First-principles data

crystal & symmetry & system & functional & remark & E_vac − E_CBM [eV] \\
\hline
orthorhombic SrIn2Se4 (001) & No. 70 & a half layer of Se termination above 2 Sr, 2 Se, In, In, 4 Se, In, In, 2 Se, 2 Sr, 2 Se and In, from the bulk band edges & DFT-HSE06 & - & 3.14 \\
BaSi(PO4)2 & C2/m & (100) surface, ending in O over O, from the bulk band edges & DFT-HSE06 & - & 2.72 \\
rhombohedral Sr3Mn2O8 (01-12) & No. 166 & O termination above Sr, O and Mn, from the bulk band edges & r2SCAN+U & - & 3.03 \\
orthorhombic C6H6CuN5 (011) & No. 59 & 3 H (out of CuH5) termination above C, N (out of C2NH), C, C2H (out of C2NH), 2 N, N, a half layer of C, CuH2 (out of CuH5) and C, from the bulk band edges & DFT-HSE06 & - & -0.03 \\
orthorhombic Bi2O2(SeO4) & No. 68 & (110) facet, O termination above Bi, from the bulk band edges & DFT-r2SCAN & - & 4.09 \\
monoclinic Li8Bi2PdO10 (001) & No. 12 & Li termination above O, from the bulk band edges & DFT-HSE06 & - & 3.85 \\
orthorhombic Ba2VN3 (010) & No. 64 & Ba termination above N, from the bulk band edges & DFT-HSE06 & - & -0.08 \\
ReO3-type scandium trifluoride (110) & - & a half layer of F termination above ScF, from the bulk band edges & DFT-r2SCAN & - & 4.93 \\
rock-salt terbium mononitride (311) & - & a half layer of Tb termination above N, from the bulk band edges & DFT-HSE06 & 4f levels left out & 1.90 \\
triclinic Sc7V9O24 (10-1) & No. 1 & O termination above VO, from the bulk band edges & DFT-HSE06 & - & 2.37 \\
β-zinc molybdate (010) & - & 2 O termination above Zn, from the bulk band edges & DFT-r2SCAN & - & 4.77 \\
tetragonal Al2SbAs (112) & No. 115 & Al termination above AlSbAs, from the bulk band edges & r2SCAN+rVV10 & - & 4.13 \\
monoclinic Mg2NiO3 (111) & No. 12 & MgNiO2 termination above Mg2O2, from the bulk band edges & r2SCAN+U & - & 1.31 \\
triclinic RbY(SeO3)Cl2 (010) & No. 2 & O termination above Cl, from the bulk band edges & DFT-r2SCAN & - & 2.44 \\
cubic rubidium dodecahydro-closo-dodecaborate (331) & No. 202 & H (out of BH) termination above H (out of BH2), BH (out of B2H), H (out of BH), B (out of BH), B (out of B2H), B, RbH, BH (out of BH2), BH, B (out of BH) and BH2, from the bulk band edges & DFT-HSE06 & - & 1.30 \\
orthorhombic Ba2LaAlSe5 (100) & No. 36 & Ba2LaAlSe5 termination above Ba2LaAlSe5, from the bulk band edges & r2SCAN+rVV10 & - & 2.95 \\